Calculated properties

r²SCAN ΔSCF on HSE06 geometries predicts that a Si atom (bonded to 1 H at 1.47 Å and 3 N at 1.69 to 1.79 Å; 1.7 Å from the defect's centre; 3.6 Å into the amorphous Si3N4 from the interface) at an N dangling bond (backed by three Si) (charge -1; 5.1 Å into the amorphous Si3N4 from the interface) in a stack of Si$_{3}$N$_{4}$/Si(111) (remark: atoms' shifts narrowly missed their lab check; one small model of the interface; the frozen core made Si's shifts 12% too large in test molecules) has a Si 2p BE shift vs. the same atom without the defect of -1.08 eV.

CCSD(T)//ωB97X-D3(BJ) gives the electron-induced dipolar dissociation of gaseous BF$_{3}$(NH$_{3}$) into F⁻ and BF$_{2}$(NH$_{3}$)⁺ (remark: not checked against measurements; a structure keeps a stray imaginary mode) a 0 K thermochemical limit for the reaction of 9.39 eV.

r²SCAN gives an O vacancy holding one H (charge 0; as H on metal; the missing O was bonded to 3 In; nearest metals In at 2.0 Å, In at 2.0 Å, In at 2.7 Å, In at 3.4 Å and In at 3.5 Å) in amorphous oxide of In and Zn in the atomic ratio 2:1 (remark: not checked against measurements; a learned potential made the glass; it may ionize in a larger cell; this form is never the stable one in HSE06) a root-mean-square width of the entire electron spin resonance spectrum arising from indium, gallium and hydrogen hyperfine interactions of 260.8 mT, an rms width of the whole ESR spectrum from In, Ga and H hyperfine coupling with the dominant nucleus omitted of 73.7 mT and a spin participation number divided by the number of atoms in the cell (N ≈ 170) of 0.055.

GGA-PBEsol gives migration of the silver interstitial in CuAu-I ordered InGaAs$_{2}$ [P-4m2] (an ordered alloy, path: the lowest for long-range travel, charge +1) (remark: not checked against measurements) an E$_{m}$ of 0.34 eV.

ωB97M(2)//PBE0-D3(BJ) predicts that the gas-phase reaction GeMe3(OEt) → GeMe3 + OEt (remark: not checked against measurements) has a DH_298 (bond dissociation enthalpy) of 398.6 kJ mol⁻¹.

HSE06 ΔSCF on r²SCAN geometries predicts that a Ga atom (neighbours O at 1.84, 1.90 and 1.92 Å; H at 1.61 Å; nearest metal Zn at 3.08 Å; 1.62 Å from the defect) at an O vacancy holding two H (charge 0; as two H on metals; the missing O was bonded to 2 Ga and 1 Zn; nearest metals Zn at 1.8 Å, Ga at 2.0 Å, Ga at 2.2 Å, In at 3.6 Å and Zn at 3.7 Å) in amorphous InGaZnO$_{4}$ cooled from the melt at 270 K/ps (remark: not checked against measurements; a learned potential made the glass; includes a lasting rearrangement of the glass) has a Ga 2p XPS binding energy shift vs. the mean over Ga atoms in the defect-free film of 0.05 eV.

CCSD(T)//PBE0-D3(BJ) predicts that the gas-phase reaction GeH2(NMe2)2 → GeH(NMe2)2 + H has a DH_298 (bond dissociation enthalpy) of 343.3 kJ mol⁻¹.

ωB97M-V//ωB97X-D3(BJ) predicts that loss of F⁻ from gaseous WH$_{2}$F$_{4}$⁻ to give WH$_{2}$F$_{3}$ (remark: not checked against measurements) has a dissociation energy (T = 0 K) of 4.09 eV.